Calculated properties

Q: What does hybrid DFT (HSE06) give for Bi$_\text{Te}$ (site 1 of 2) in Cd$_{6}$SSe$_{3}$Te$_{2}$ (Pm, no. 6) (1-in-8 replacement)?
A: The substitutional energy is 2.23 eV.

Task: estimate the DFT (PBEsol) result for MnRuNiGa (F-43m).
Answer: near-Fermi-level density of states (DOS, window half-width ≈ 0.4 eV) 0.698 states/eV per atom, spin polarisation of the electronic states near the Fermi level 53.25 % and largest atomic spin magnetic moment 3.137 μ_B

Q: What does PBEsol+U give for Pt$_{3}$Pd$_{3}$Zn (P6$_{3}$/m, no. 176)?
A: The near-Fermi-level density of states (DOS, window half-width ≈ 0.4 eV) is 1.274 states/eV per atom.

Task: estimate the PBEsol+D3(BJ) result for AgCuHgGeS4 (I-4).
Answer: calculated electronic gap between occupied and empty levels 0.153 eV

Task: estimate the hybrid DFT (HSE06) result for the (001) surface of NaHF2 (Pnnm) (6.9 Å film).
Answer: slab thickness between the outermost nuclei 5.298 Å and shortest interatomic distance 1.133 Å

Task: estimate the r2SCAN+SOC result for the CaHSBr (11$\bar{2}$0) surface (P6$_{3}$mc, no. 186) (t$_{film}$ = 4.3 Å).
Answer: E$_{vac}$ − E$_{CBM}$ 2.29 eV

Task: estimate the hybrid DFT (HSE06) result for a neutral Ba vacancy in Ba2Ga3Sn5 (P-4m2) (30-atom cell, from the pure elements) (remark: doubtful: it includes the strain energy of another functional's geometry).
Answer: ΔE$_{f}$ 2.64 eV

Task: estimate the PET-OMat-S (machine-learned potential) result for MnFeAl (P4/nmm).
Answer: elastic stiffness constant C$_{44}$ 141.1 GPa, polycrystalline Poisson's ratio ν (Hill average) 0.256, polycrystalline longitudinal sound velocity 6.718 km s⁻¹, isotropic aggregate V$_{S}$ 3.848 km s⁻¹ and θ$_{D}$ from the mean sound velocity 559.7 K

Task: estimate the hybrid DFT (HSE06) result for a (110) film of MgZrAg (roughly 12 angstroms thick, using the ordered phase's crystallographic axes).
Answer: near-Fermi-level density of states (DOS, window half-width ≈ 0.2 eV) 0.580 states/eV per atom

Task: estimate the DFT (r2SCAN) result for Y$_{3}$Au$_{3}$Ag$_{3}$In$_{2}$Ga (Imm2, no. 44).
Answer: near-Fermi-level density of states (DOS, window half-width ≈ 0.4 eV) 0.346 states/eV per atom, maximum zone-centre phonon frequency ω$_{max}$ of the modelled cell 177.3 1/cm and YAuAgIn–YAuAgGa mixing energy (F$\bar{4}$3m endmembers as reference) 1.232 meV per atom

Q: What does r2SCAN-L give for V$_\text{B}$ (q = 0) in Y$_{2}$Pd$_{6}$B (Fm$\bar{3}$m, no. 225) (36 atoms per supercell)?
A: The near-Fermi-level density of states (DOS, window half-width ≈ 0.4 eV) is 0.280 states/eV per atom.

Task: estimate the DFT (PBEsol) result for In2GaAsSb2 (F222).
Answer: calculated band-gap energy 0.00 eV

Task: estimate the hybrid DFT (HSE06) result for a neutral Co vacancy in Ir2CoPt (R3m) (36-atom cell).
Answer: near-Fermi-level density of states (DOS, window half-width ≈ 0.4 eV) 0.634 states/eV per atom

Task: estimate the HISS result for the BaMg$_{2}$AgZn (100) surface (I4mm, no. 107) (t$_{film}$ = 4.6 Å) (remark: doubtful: it includes the strain energy of another functional's geometry).
Answer: E$_{surf}$ 0.64 J m-2

Task: estimate the DFT (r2SCAN) result for AlInV$_{2}$O$_{8}$ (C2/m, no. 12).
Answer: θ$_{D}$ from the mean sound velocity 536.1 K

Task: estimate the r2SCAN+rVV10 result for Zn$_\text{Ga}$ in Ca$_{2}$GaAl$_{2}$ (C2/m, no. 12) (1-in-6 replacement).
Answer: substitutional energy 0.56 eV

Q: What does DFT (PBEsol) give for the (010) surface of Cu2HgGeSSe3 (Cm) (4.0 Å film)?
A: The E$_{surf}$ is 0.42 J m-2.

Task: estimate the r2SCAN+rVV10 result for V$_\text{La}$ (q = 0) in LaRhSi$_{2}$ (P2$_{1}$/m, no. 11) (32 atoms per supercell).
Answer: near-Fermi-level density of states (DOS, window half-width ≈ 0.4 eV) 0.454 states/eV per atom

Task: estimate the DFT (LDA) result for Y$_\text{Zn}$ (q = 0) in Y$_{2}$FeZnC (P4/mmm, no. 123) (30 atoms per supercell).
Answer: near-Fermi-level density of states (DOS, window half-width ≈ 0.4 eV) 0.631 states/eV per atom and largest atomic spin magnetic moment 0.004 μ_B

Q: What does DFT (PBEsol) give for a (001) film of Hf$_{2}$O (thickness ≈ 8 Å, Ti substituted for the outermost Hf)?
A: The mean nearest-neighbour (NN) spacing is 2.129 Å, the distance between the outermost atomic planes is 5.891 Å and the shortest interatomic distance between a substituted site and the remainder of the film is 2.061 Å.

Q: What does r2SCAN+SOC give for the La$_{2}$SbSe (11$\bar{2}$0) surface (R$\bar{3}$m, no. 166) (t$_{film}$ = 8.9 Å)?
A: The near-Fermi-level density of states (DOS, window half-width ≈ 0.2 eV) is 0.522 states/eV per atom.

Q: What does DFT (r2SCAN) give for BaNi$_{3}$ (R$\bar{3}$m, no. 166)?
A: The lattice parameter a is 4.085 Å, the unit-cell edge length c is 15.94 Å, the ρ$_{calc}$ is 6.780 g/cm3, the mean nearest-neighbour (NN) spacing is 2.492 Å and the shortest interatomic distance is 2.368 Å.

Task: estimate the hybrid DFT (HSE06) result for Si$_\text{O}$ in IrO$_{2}$ (Pa$\bar{3}$, no. 205) (1-in-32 replacement).
Answer: near-Fermi-level density of states (DOS, window half-width ≈ 0.4 eV) 0.453 states/eV per atom

Q: What does MS1 give for a neutral Ga vacancy in GaAlBN3 (P21) (36-atom cell)?
A: The net magnetic moment of the simulation cell (spin only) is 3.001 μ_B and the largest atomic spin magnetic moment is 0.526 μ_B.